Computed values

- lithium metavanadate [C2/c], neutral vacant oxygen site: r2SCAN+U change in total cell magnetization due to one vacancy 2 μB
- Be2GeO4 [P-1], nitrogen substituting for oxygen: the study of a defect (r2SCAN, against HSE06's band edges) defect formation energy at mid-gap under the most favorable growth conditions 2.58 eV
- Cd5Se4S [P3m1], (11-21) surface plane: r2SCAN+rVV10 γ_surf 0.51 J m⁻²
- Pt4ZnGa4Si3 [P-43m]: r²SCAN magnetic moment per atom 0.00 Bohr magnetons per atom
- lanthanum sulfoiodide [Pbca]: PBEsol, at the ground state's structure estimated depth of the Ce³⁺ 5d level below the conduction band edge 0.05 eV
- Be15Tl2Ge15P32 [P-4], (111) surface: r²SCAN γ_surf 1.12 J m⁻²
- Ti2ClF7 [C2/c]: r²SCAN shear elastic modulus 12 GPa, Young's modulus (Y) 31 GPa
- Zn2BeTe3 [Cmc21], (100) surface plane: the study of adsorption in HSE06+D4 (starting from r2SCAN+rVV10's structures) CO adsorption energy (HSE06+D4) -0.35 eV
- Ti16NbRu15 [Fm-3m], (210) surface plane: r²SCAN γ_surf 3.01 J m⁻²
- Sr3Mg4ON4 [R-3m]: r²SCAN compression modulus 100 GPa
- SrBi2O4 [I4/mmm]: r2SCANh formation energy per atom -1.75 eV/atom
- Mg3Ti4N2 [P63/mmc]: r²SCAN magnetic moment per atom 0.00 Bohr magnetons per atom
- YCuOTe [P4/nmm]: the study of doping limits (r2SCAN, against HSE06's band edges) p-type dopability limit above the valence band edge -0.47 eV, n-type doping limit below the conduction band minimum 1.81 eV
- RbLa7Al4Si4As2Te2 [R-3m]: r2SCAN+rVV10 volume per atom 27.2 Å³ per atom
- HfPt3 [R-3m]: r²SCAN formation energy per atom -1.16 eV/atom; vs measured: HfPt3 (P63/mmc): formation enthalpy -1.33 eV/atom (298 K)
- MgZn3O4 [Pmn21]: r2SCAN's harmonic phonons fixed-lattice zero-point renormalisation (ZPR) of the bandgap using r2SCAN phonons -287 meV, phonon-induced bandgap shift ΔE_g at T = 300 K (r2SCAN phonons, no thermal expansion) -358 meV